Computed values

tetragonal CuAlS2(101) on a tetragonal CuGaS2(101) substrate, coincidence cell 3 / r2SCAN+rVV10 / work of separation: 0.62 J/m² / shortest distance across: 2.17 Å / interface dipole: 0.03 eV
orthorhombic BaCu2Se2(001) on a cubic InAs(110) substrate / r2SCAN+rVV10 / work of separation: 0.97 J/m² / shortest distance across: 2.33 Å / interface dipole: 0.70 eV